Computed values

We ran r2SCAN on pyrochlore lutetium titanate (-3% biaxial strain in the (001) plane) and found that its V/N is 10.8 A^3/atom.